1. tetragonal ZnSnO$_2$ in P4mm: PBE+D3(BJ) atomic volume 16.8 A^3/atom
2. trigonal Ti$_2$S$_3$Se in P3m1: optB88-vdW E$_f$ -1.47 eV per atom